DFT results

We ran DFT-PBE on ScInGa2O6 (R3) and found that its volume is 11.3 Å³/atom.

We ran PBE+D3(BJ) on Sn3ZrS8 (C2/m) (-0.5% uniaxial deformation along [010]) and found that its lattice constant a is 23.93 Å, its lattice constant b is 3.637 Å, its lattice constant c is 6.377 Å, its density is 4.352 g/cm³, its mean distance to the nearest neighbour is 2.565 Å and its shortest distance from S to its first shell of neighbours is 2.553 Å.